DFT results

Formula; Space group; System; Method; Result
ScTi2Ru3; P-3m1, No. 164; (20-21) slab; DFT (r2SCAN); work function 3.40 eV
Pb2Ru2O7; Ima2; -; DFT (r2SCAN); "largest atomic moment 1.14 μB; magnetisation 0.00 T"
Pt13Ag3; P-6m2, No. 187; -; Meep, on r2SCAN; "wire-grid extinction ratio at 365 nm 24.9 dB; wire-grid transmittance at 365 nm 69 %"
ScAg3; I4/mmm, No. 139; (101) slab; DFT (r2SCAN); work function 4.18 eV
Y7ScO12; C2/c; -; DFT (r2SCAN); "density 4.91 g/cm³; energy above competing phases 14 meV/atom; cohesive energy 7.21 eV/atom"
LiMgTi2VC2O3; R3m, No. 160; spin-orbit: if heavy; DFT (r2SCAN); "phonon-limited resistivity at 300 K along the best direction 51.65 μΩ cm; ratio of the highest to the lowest resistivity by direction 407.73; phonon-limited resistivity at 77 K by Ziman's formula in r2SCAN, with any correction for spin-orbit coupling 5.49 μΩ cm; rise of the phonon-limited resistivity with temperature at 300 K in r2SCAN, with any correction for spin-orbit coupling 0.443 % per K; Drude lifetime of the electrons at 300 K in r2SCAN, with any correction for spin-orbit coupling 9.2 fs; plasma energy in r2SCAN, with any correction for spin-orbit coupling 2.62 eV"
HfZr2N; Cmc2_1, No. 36; -; Eliashberg theory (on r2SCAN's linear response, with PBEsol's spin-orbit correction); "Sommerfeld coefficient γ in r2SCAN, with any correction for spin-orbit coupling 7.20 mJ/(mol K²); superconducting temperature by anisotropic Eliashberg theory in r2SCAN, with any correction for spin-orbit coupling 0.0 K; electron-phonon coupling λ 0.32; superconducting temperature by isotropic Eliashberg theory 0.0 K; product of λ and the phonons' mean square energy in r2SCAN, with any correction for spin-orbit coupling 228 meV²; logarithmic mean energy of the phonons that couple in r2SCAN, with any correction for spin-orbit coupling 20.0 meV"
SrCaNi2H6; P4/nmm, No. 129; -; DFT (r2SCAN); "width of the clear window above the lowest plasmon 0.00 eV; width of the hyperbolic range of photon energy 0.00 eV; chroma C* 8; lightness L* 49; redness a* 1; yellowness b* -8"
chalcopyrite ZnSiSb2; -; temperature: 600, bands: hse06, carriers: electrons, doping: 19; strained cells' stresses (r2SCAN); longitudinal modulus, as AMSET was given it 104 GPa
MgSb2Se2S2; P63mc; -; r2SCAN+rVV10; volume 24.0 Å³/atom
Y4Si3H4Br4F10; C2/m, No. 12; (001) slab; DFT (r2SCAN); surface energy 0.01 J/m2
Cd2PI; I-42d, No. 122; -; an optimally tuned hybrid with spin-orbit coupling; computed band gap 2.17 eV